First-principles data

At the r2SCAN + spin-orbit coupling level, electrons in Cu2MoO4 (space group Fd-3m) (remark: The undoped crystal's own electrons and holes change the coefficient by 10 μV/K or more up to 10¹⁹ per cm³ at 900 K, and the second set's often at heavier doping and lower temperature too. Those values hang on the gap, and on giving electrons and holes the same relaxation time. r2SCAN usually makes a gap too narrow. HSE06 gives these bands a gap of 1.94 eV) shows a S (900 K, doping 1e+18 cm⁻³) of -393 uV/K, a S (900 K, doping 1e+19 cm⁻³) of -563 uV/K, a S (900 K, doping 1e+20 cm⁻³) of -465 uV/K and a S (900 K, doping 1e+21 cm⁻³) of -269 uV/K.
At the HSE06 + spin-orbit coupling level, CB electrons in Ba2WO5 (space group Pnma) shows a S (900 K, doping 1e+18 cm⁻³) of -735 uV/K, a S (900 K, doping 1e+19 cm⁻³) of -537 uV/K, a S (900 K, doping 1e+20 cm⁻³) of -338 uV/K and a S (900 K, doping 1e+21 cm⁻³) of -131 uV/K.
At the r2SCAN + spin-orbit coupling level, electrons in rock-salt ScP (space group Fm-3m) (remark: The undoped crystal's own electrons and holes change the coefficient by 10 μV/K or more up to 10²¹ per cm³ at 300 K, up to 10²¹ at 600 K and up to 10²¹ at 900 K, and the second set's often at heavier doping and lower temperature too. Those values hang on the overlap, and on giving electrons and holes the same relaxation time. r2SCAN can close a real gap. HSE06 gives these bands no gap) shows a S (900 K, doping 1e+18 cm⁻³) of -11 uV/K, a S (900 K, doping 1e+19 cm⁻³) of -12 uV/K, a S (900 K, doping 1e+20 cm⁻³) of -12 uV/K and a S (900 K, doping 1e+21 cm⁻³) of -19 uV/K.
According to HSE06 + spin-orbit coupling, electrons in PdS2 (space group C2/m) has a S (900 K, doping 1e+18 cm⁻³) of -355 uV/K, a S (900 K, doping 1e+19 cm⁻³) of -494 uV/K, a S (900 K, doping 1e+20 cm⁻³) of -311 uV/K and a S (900 K, doping 1e+21 cm⁻³) of -140 uV/K.
According to HSE06 + spin-orbit coupling, hole transport in carbon (space group R-3m) has a S (900 K, doping 1e+18 cm⁻³) of -2 uV/K, a S (900 K, doping 1e+19 cm⁻³) of 3 uV/K and a S (900 K, doping 1e+20 cm⁻³) of 45 uV/K.
At the r2SCAN + spin-orbit coupling level, CB electrons in La2CrO6 (space group C2/c) (remark: The electrons are so heavy that they may hop rather than move in bands, which the calculation assumes) shows a S (900 K, doping 1e+18 cm⁻³) of -900 uV/K, a S (900 K, doping 1e+19 cm⁻³) of -702 uV/K, a S (900 K, doping 1e+20 cm⁻³) of -503 uV/K and a S (900 K, doping 1e+21 cm⁻³) of -304 uV/K.
At the r2SCAN + spin-orbit coupling level, CB electrons in strontium metatantalate (space group P4/mmm) shows a S (900 K, doping 1e+18 cm⁻³) of -620 uV/K, a S (900 K, doping 1e+19 cm⁻³) of -423 uV/K, a S (900 K, doping 1e+20 cm⁻³) of -231 uV/K and a S (900 K, doping 1e+21 cm⁻³) of -74 uV/K.
According to r2SCAN + spin-orbit coupling, holes in Hf3SiO8 (space group I-42m) has a S (900 K, doping 1e+18 cm⁻³) of 858 uV/K, a S (900 K, doping 1e+19 cm⁻³) of 659 uV/K, a S (900 K, doping 1e+20 cm⁻³) of 461 uV/K and a S (900 K, doping 1e+21 cm⁻³) of 264 uV/K.
At the r2SCAN + spin-orbit coupling level, electrons in wurtzite ZnTe (space group P63mc) shows a S (900 K, doping 1e+18 cm⁻³) of -535 uV/K, a S (900 K, doping 1e+19 cm⁻³) of -352 uV/K, a S (900 K, doping 1e+20 cm⁻³) of -223 uV/K and a S (900 K, doping 1e+21 cm⁻³) of -132 uV/K.
At the HSE06 + spin-orbit coupling level, CB electrons in RbSbO2 (space group C2/c) shows a S (900 K, doping 1e+18 cm⁻³) of -633 uV/K, a S (900 K, doping 1e+19 cm⁻³) of -435 uV/K, a S (900 K, doping 1e+20 cm⁻³) of -242 uV/K and a S (900 K, doping 1e+21 cm⁻³) of -88 uV/K.
At the HSE06 + spin-orbit coupling level, CB electrons in Sr3Sc2TeO9 (space group P-3m1) shows a S (900 K, doping 1e+18 cm⁻³) of -697 uV/K, a S (900 K, doping 1e+19 cm⁻³) of -499 uV/K, a S (900 K, doping 1e+20 cm⁻³) of -308 uV/K and a S (900 K, doping 1e+21 cm⁻³) of -142 uV/K.
At the r2SCAN + spin-orbit coupling level, hole transport in SrNi2S4 (space group P2_1/m) (remark: The undoped crystal's own electrons and holes change the coefficient by 10 μV/K or more up to 10¹⁹ per cm³ at 600 K and up to 10²⁰ at 900 K, and the second set's often at heavier doping and lower temperature too. Those values, of which some even have their sign reversed, hang on the gap, and on giving electrons and holes the same relaxation time. r2SCAN usually makes a gap too narrow) shows a S (900 K, doping 1e+18 cm⁻³) of -347 uV/K, a S (900 K, doping 1e+19 cm⁻³) of -242 uV/K, a S (900 K, doping 1e+20 cm⁻³) of 372 uV/K and a S (900 K, doping 1e+21 cm⁻³) of 252 uV/K.
According to HSE06 + spin-orbit coupling, CB electrons in argyrodite Li6O(PO4)Br has a S (900 K, doping 1e+18 cm⁻³) of -558 uV/K, a S (900 K, doping 1e+19 cm⁻³) of -361 uV/K and a S (900 K, doping 1e+20 cm⁻³) of -176 uV/K.
According to HSE06 + spin-orbit coupling, CB electrons in AlSiP3 (space group Pnma) has a S (900 K, doping 1e+18 cm⁻³) of -472 uV/K, a S (900 K, doping 1e+19 cm⁻³) of -352 uV/K and a S (900 K, doping 1e+20 cm⁻³) of -170 uV/K.
At the HSE06 + spin-orbit coupling level, CB electrons in 2H-gallium(III) antimonide shows a S (900 K, doping 1e+18 cm⁻³) of -358 uV/K, a S (900 K, doping 1e+19 cm⁻³) of -324 uV/K, a S (900 K, doping 1e+20 cm⁻³) of -207 uV/K and a S (900 K, doping 1e+21 cm⁻³) of -114 uV/K.
According to HSE06 + spin-orbit coupling, CB electrons in In2Se5 (space group Cc) has a S (900 K, doping 1e+18 cm⁻³) of -521 uV/K, a S (900 K, doping 1e+19 cm⁻³) of -327 uV/K, a S (900 K, doping 1e+20 cm⁻³) of -161 uV/K and a S (900 K, doping 1e+21 cm⁻³) of -82 uV/K.
At the r2SCAN + spin-orbit coupling level, hole transport in CuCoSnS4 (space group Imma) (remark: The undoped crystal's own electrons and holes change the coefficient by 10 μV/K or more up to 10¹⁹ per cm³ at 600 K and up to 10²⁰ at 900 K, and the second set's often at heavier doping and lower temperature too. Those values, of which some even have their sign reversed, hang on the gap, and on giving electrons and holes the same relaxation time. r2SCAN usually makes a gap too narrow) shows a S (900 K, doping 1e+18 cm⁻³) of -169 uV/K, a S (900 K, doping 1e+19 cm⁻³) of -68 uV/K, a S (900 K, doping 1e+20 cm⁻³) of 342 uV/K and a S (900 K, doping 1e+21 cm⁻³) of 221 uV/K.
At the r2SCAN + spin-orbit coupling level, hole transport in calcium dioxide (space group Immm) shows a S (900 K, doping 1e+18 cm⁻³) of 774 uV/K, a S (900 K, doping 1e+19 cm⁻³) of 576 uV/K, a S (900 K, doping 1e+20 cm⁻³) of 380 uV/K and a S (900 K, doping 1e+21 cm⁻³) of 199 uV/K.
At the HSE06 + spin-orbit coupling level, electrons in Hg2Cd2ZnSe5 (space group I-4m2) shows a S (900 K, doping 1e+18 cm⁻³) of -310 uV/K and a S (900 K, doping 1e+19 cm⁻³) of -149 uV/K.
At the r2SCAN + spin-orbit coupling level, holes in YScO3 (space group R-3) shows a S (900 K, doping 1e+18 cm⁻³) of 903 uV/K, a S (900 K, doping 1e+19 cm⁻³) of 705 uV/K, a S (900 K, doping 1e+20 cm⁻³) of 506 uV/K and a S (900 K, doping 1e+21 cm⁻³) of 308 uV/K.
At the HSE06 + spin-orbit coupling level, electrons in LiSrAs (space group Pnma) shows a S (900 K, doping 1e+18 cm⁻³) of -656 uV/K, a S (900 K, doping 1e+19 cm⁻³) of -459 uV/K, a S (900 K, doping 1e+20 cm⁻³) of -272 uV/K and a S (900 K, doping 1e+21 cm⁻³) of -119 uV/K.
According to HSE06 + spin-orbit coupling, hole transport in chlorspodiosite (Ca2(PO4)Cl) has a S (900 K, doping 1e+18 cm⁻³) of 770 uV/K, a S (900 K, doping 1e+19 cm⁻³) of 572 uV/K, a S (900 K, doping 1e+20 cm⁻³) of 373 uV/K and a S (900 K, doping 1e+21 cm⁻³) of 169 uV/K.
According to r2SCAN + spin-orbit coupling, hole transport in RbAuO2 (space group Cmcm) has a S (900 K, doping 1e+18 cm⁻³) of 839 uV/K, a S (900 K, doping 1e+19 cm⁻³) of 641 uV/K, a S (900 K, doping 1e+20 cm⁻³) of 442 uV/K and a S (900 K, doping 1e+21 cm⁻³) of 245 uV/K.
At the r2SCAN + spin-orbit coupling level, CB electrons in LiErS2 (space group R-3m) shows a S (900 K, doping 1e+18 cm⁻³) of -660 uV/K, a S (900 K, doping 1e+19 cm⁻³) of -462 uV/K, a S (900 K, doping 1e+20 cm⁻³) of -268 uV/K and a S (900 K, doping 1e+21 cm⁻³) of -104 uV/K.
According to r2SCAN+U + spin-orbit coupling, hole transport in TiNb3O6 (space group R-3) (remark: The undoped crystal's own electrons and holes change the coefficient by 10 μV/K or more up to 10¹⁸ per cm³ at 600 K and up to 10²⁰ at 900 K, and the second set's often at heavier doping and lower temperature too. Those values hang on the gap, and on giving electrons and holes the same relaxation time. HSE06 gives these bands a gap of 1.36 eV) has a S (900 K, doping 1e+18 cm⁻³) of 119 uV/K, a S (900 K, doping 1e+19 cm⁻³) of 264 uV/K, a S (900 K, doping 1e+20 cm⁻³) of 352 uV/K and a S (900 K, doping 1e+21 cm⁻³) of 161 uV/K.
At the r2SCAN + spin-orbit coupling level, CB electrons in C3A (space group I4/mmm) shows a S (900 K, doping 1e+18 cm⁻³) of -687 uV/K, a S (900 K, doping 1e+19 cm⁻³) of -489 uV/K, a S (900 K, doping 1e+20 cm⁻³) of -295 uV/K and a S (900 K, doping 1e+21 cm⁻³) of -116 uV/K.
At the HSE06 + spin-orbit coupling level, hole transport in C10H12CdN4O4 (space group P-1) (remark: The holes are so heavy that they may hop rather than move in bands, which the calculation assumes) shows a S (900 K, doping 1e+18 cm⁻³) of 758 uV/K, a S (900 K, doping 1e+19 cm⁻³) of 560 uV/K, a S (900 K, doping 1e+20 cm⁻³) of 360 uV/K and a S (900 K, doping 1e+21 cm⁻³) of 150 uV/K.
At the r2SCAN + spin-orbit coupling level, hole transport in Ba2YScS5 (space group Cmc2_1) shows a S (900 K, doping 1e+18 cm⁻³) of 666 uV/K, a S (900 K, doping 1e+19 cm⁻³) of 468 uV/K, a S (900 K, doping 1e+20 cm⁻³) of 275 uV/K and a S (900 K, doping 1e+21 cm⁻³) of 114 uV/K.
According to HSE06 + spin-orbit coupling, hole transport in dicalcium germanate (space group Fddd) has a S (900 K, doping 1e+18 cm⁻³) of 803 uV/K, a S (900 K, doping 1e+19 cm⁻³) of 605 uV/K, a S (900 K, doping 1e+20 cm⁻³) of 407 uV/K and a S (900 K, doping 1e+21 cm⁻³) of 212 uV/K.
At the HSE06 + spin-orbit coupling level, CB electrons in MgCdSeS (space group P3m1) shows a S (900 K, doping 1e+18 cm⁻³) of -425 uV/K, a S (900 K, doping 1e+19 cm⁻³) of -234 uV/K and a S (900 K, doping 1e+20 cm⁻³) of -84 uV/K.
At the r2SCAN + spin-orbit coupling level, hole transport in wurtzite boron nitride shows a S (900 K, doping 1e+18 cm⁻³) of 690 uV/K, a S (900 K, doping 1e+19 cm⁻³) of 492 uV/K, a S (900 K, doping 1e+20 cm⁻³) of 297 uV/K and a S (900 K, doping 1e+21 cm⁻³) of 128 uV/K.
At the r2SCAN + spin-orbit coupling level, hole transport in LaZr3F15 (space group R3m) (remark: The holes are so heavy that they may hop rather than move in bands, which the calculation assumes) shows a S (900 K, doping 1e+18 cm⁻³) of 846 uV/K, a S (900 K, doping 1e+19 cm⁻³) of 648 uV/K, a S (900 K, doping 1e+20 cm⁻³) of 450 uV/K and a S (900 K, doping 1e+21 cm⁻³) of 252 uV/K.